Computed values

monoclinic HfO2 (space group P21/c, no. 14), Tc substituting for Hf, total spin moment of 0 μB in the +3 charge state and 1 μB in the +2 charge state by HISS (remark: the host also self-traps holes; such values missed their lab check) -> optical ionization energy (vertical) for hole detrapping from charge +3 1.54 eV
beta-silicon nitride, N interstitial (Nᵢ), net magnetization 0 μB (q = -1), 1 μB (q = -2), metastable geometry for q = -1 by HSE06 hybrid DFT (remark: one charge is never the lowest (negative U); such energies were too low in their lab check) -> E_opt (vertical), electron photoionization to the conduction band from charge -2 3.88 eV, vertical emission energy for radiative capture of a hole by the defect in charge state -2 1.89 eV
monoclinic gallium oxide, Tc replacing Ga, at the Ga site with 6 O neighbors (average distance 2.00 Å), spin moment 1 μB in the +3 charge state and 2 μB in the +2 charge state, with the +3 charge state in a metastable structure by HISS (remark: the host also self-traps holes; such values missed their lab check) -> optical ionization energy (vertical) for hole detrapping from charge +3 1.56 eV